Calculated properties

Task: estimate the r2SCAN meta-GGA result for Ba2AgZn3Ge4 [P-4m2].
Answer: bare plasma frequency ωpl 3.80 eV, root-mean-square Fermi velocity 6.60 ×10⁵ m/s, bulk resistivity × electron mean free path 23.9 ×10⁻¹⁶ Ω m², smallest principal plasma frequency 3.07 eV, max. plasma freq. 4.12 eV and product of resistivity and electron mean free path along the most favourable axis 20.3 ×10⁻¹⁶ Ω m²

Q: What does r²SCAN+U give for Ni3O8 [R-3, no. 148]?
A: The bare plasma frequency ωpl is 2.53 eV, the root-mean-square Fermi velocity is 2.64 ×10⁵ m/s, the bulk resistivity × electron mean free path is 21.2 ×10⁻¹⁶ Ω m², the smallest principal plasma frequency is 2.53 eV, the max. plasma freq. is 2.53 eV and the product of resistivity and electron mean free path along the most favourable axis is 21.1 ×10⁻¹⁶ Ω m².

Task: estimate the r2SCAN meta-GGA result for yttrium indium tin carbide (Y4InSnC2) [P-6m2, no. 187].
Answer: bare plasma frequency ωpl 3.91 eV, root-mean-square Fermi velocity 7.70 ×10⁵ m/s, bulk resistivity × electron mean free path 28.2 ×10⁻¹⁶ Ω m², smallest principal plasma frequency 0.28 eV, max. plasma freq. 4.78 eV and product of resistivity and electron mean free path along the most favourable axis 18.9 ×10⁻¹⁶ Ω m²

Q: What does r2SCAN meta-GGA give for yttrium zirconium silicide (YZrSi2) [Pmc21, no. 26]?
A: The bare plasma frequency ωpl is 3.06 eV, the root-mean-square Fermi velocity is 4.20 ×10⁵ m/s, the bulk resistivity × electron mean free path is 23.0 ×10⁻¹⁶ Ω m², the smallest principal plasma frequency is 2.27 eV, the max. plasma freq. is 4.18 eV and the product of resistivity and electron mean free path along the most favourable axis is 12.2 ×10⁻¹⁶ Ω m².

Task: estimate the r2SCAN meta-GGA result for Sc4Co3 intermetallic [R-3m, no. 166].
Answer: bare plasma frequency ωpl 2.14 eV, root-mean-square Fermi velocity 2.98 ×10⁵ m/s, bulk resistivity × electron mean free path 34.9 ×10⁻¹⁶ Ω m², smallest principal plasma frequency 2.10 eV, max. plasma freq. 2.16 eV and product of resistivity and electron mean free path along the most favourable axis 33.4 ×10⁻¹⁶ Ω m²

Task: estimate the r2SCAN meta-GGA result for ScMg4Pd5 intermetallic [P4/mmm, no. 123].
Answer: bare plasma frequency ωpl 5.69 eV, root-mean-square Fermi velocity 6.82 ×10⁵ m/s, bulk resistivity × electron mean free path 11.6 ×10⁻¹⁶ Ω m², smallest principal plasma frequency 4.96 eV, max. plasma freq. 6.03 eV and product of resistivity and electron mean free path along the most favourable axis 11.2 ×10⁻¹⁶ Ω m²

Task: estimate the r2SCAN meta-GGA result for Nb4Ru5Zn intermetallic [P4/mmm, no. 123].
Answer: bare plasma frequency ωpl 3.77 eV, root-mean-square Fermi velocity 3.23 ×10⁵ m/s, bulk resistivity × electron mean free path 12.9 ×10⁻¹⁶ Ω m², smallest principal plasma frequency 1.64 eV, max. plasma freq. 4.47 eV and product of resistivity and electron mean free path along the most favourable axis 9.25 ×10⁻¹⁶ Ω m²

Q: What does r2SCAN meta-GGA give for AlY2SiC [P21/m, no. 11]?
A: The bare plasma frequency ωpl is 2.72 eV, the root-mean-square Fermi velocity is 4.12 ×10⁵ m/s, the bulk resistivity × electron mean free path is 28.1 ×10⁻¹⁶ Ω m², the smallest principal plasma frequency is 1.78 eV, the max. plasma freq. is 3.37 eV and the product of resistivity and electron mean free path along the most favourable axis is 18.8 ×10⁻¹⁶ Ω m².

Task: estimate the r2SCAN meta-GGA result for PuMgRuRh intermetallic [F-43m, no. 216].
Answer: bare plasma frequency ωpl 3.90 eV, root-mean-square Fermi velocity 2.69 ×10⁵ m/s, bulk resistivity × electron mean free path 12.6 ×10⁻¹⁶ Ω m² and current spin polarization -52 %

Task: estimate the r2SCAN meta-GGA result for niobium vanadium silicide (NbV2Si) [Cmcm, no. 63].
Answer: bare plasma frequency ωpl 3.29 eV, root-mean-square Fermi velocity 3.24 ×10⁵ m/s, bulk resistivity × electron mean free path 15.7 ×10⁻¹⁶ Ω m², smallest principal plasma frequency 3.23 eV, max. plasma freq. 3.39 eV and product of resistivity and electron mean free path along the most favourable axis 14.0 ×10⁻¹⁶ Ω m²

Task: estimate the r2SCAN meta-GGA result for Sc5Si2Sb2 [Cmce, no. 64].
Answer: bare plasma frequency ωpl 1.89 eV, root-mean-square Fermi velocity 2.00 ×10⁵ m/s, bulk resistivity × electron mean free path 30.7 ×10⁻¹⁶ Ω m², smallest principal plasma frequency 1.31 eV, max. plasma freq. 2.19 eV and product of resistivity and electron mean free path along the most favourable axis 25.9 ×10⁻¹⁶ Ω m²

Q: What does r2SCAN meta-GGA give for titanium niobium gallium carbide (Ti3NbGa2C2) [P3m1, no. 156]?
A: The bare plasma frequency ωpl is 3.01 eV, the root-mean-square Fermi velocity is 3.64 ×10⁵ m/s, the bulk resistivity × electron mean free path is 22.6 ×10⁻¹⁶ Ω m², the smallest principal plasma frequency is 2.31 eV, the max. plasma freq. is 3.31 eV and the product of resistivity and electron mean free path along the most favourable axis is 18.9 ×10⁻¹⁶ Ω m².